Computed values

At the r²SCAN+rVV10 level, a single Mo adatom at a close-packed step on Mo(110) with 50% Ni in the edge row, at every other site (remark: this method missed its lab check on barriers; the adatom is metastable, as it's lower once it enters or rearranges the surface; the slab's magnetism may be an artefact; the added element's arrangement is assumed) shows an E_hop for descent over the step (from the upper edge) of 0.864 eV, an ES barrier for descent by hopping, E_saddle(step) − E_saddle(terrace) of 0.786 eV, a step-edge exchange barrier for downward transport, referenced to the adatom at the upper edge of 0.304 eV and an Ehrlich-Schwoebel (ES) barrier, exchange mechanism, as descent saddle minus terrace saddle of 0.227 eV.
At the r²SCAN+rVV10 level, a single Zn adatom at a close-packed step of Ag(100) (remark: this method missed its lab check on barriers; a lower route may have been missed) shows an E_hop for descent over the step (from the upper edge) of 0.465 eV.